Simulation summary

r2SCAN+rVV10 predicts that a surface Si atom (bonded to 3 N, and to N of the adsorbate; 0.3 Å below the adsorbate-free surface's top heavy atom; one of 3 alike) beside intact adsorbed Ti(NMe2)4 on bare β-Si3N4 (0001) surface (coverage 0.67 per nm²) (remark: the surface is metastable, as it has a lower form; at best metastable, as a reacted form is lower) has a shortest Si-N bond distance of 1.63 Å, a longest Si-N bond distance of 1.82 Å and a silicon–nitrogen bond distance to the adsorbate of 1.86 Å.